## O2 Si1, (100) slab, thickness of about 13 Å, with substitution of the outermost O by Se
DFT-PBE results
electron work function: 3.59 eV

## N5 Sc4 Y1 in #12, (100)-oriented surface, thickness t = 9.4 Å
DFT-PBE results
CBM depth below vacuum: 3.12 eV

## InGaTe2 in P63mc, sheet, 1 layer
r2SCAN+rVV10 results
computed electronic band gap: 1.73 eV

## ordered Si$_{2.5}$Ge$_{0.5}$N$_{4}$ in #166
DFT-PBEsol results
atomic volume: 8.6 Å³ per atom

## Sr4CaCl10 in Immm, neutral Ca interstitial, 30-atom cell
vdW-DF-cx results
remark: doubtful: a missing or small moment may come from starting with too little spin, or none
total spin magnetic moment of the cell: 0.000 μB
largest single-site spin moment (m$_{max}$): 0.000 μB

## In1 Se2 Ta1 in #187, (11$\bar{2}$0)-oriented surface, thickness t = 6.8 Å
DFT-PBEsol results
surface energy per unit area: 0.95 J/m2

## Fe3Ge in Pm-3m, (111) surface, 6.3 Å film
MACE-MPA-0 (machine-learned potential) results
surface energy per unit area: 1.64 J/m2

## C54 TiSi$_{2}$, (100)-oriented surface, thickness t = 3.6 Å
optB88-vdW results
electron work function: 4.10 eV
experiment: TiSi2 (Fddd): work function 4 eV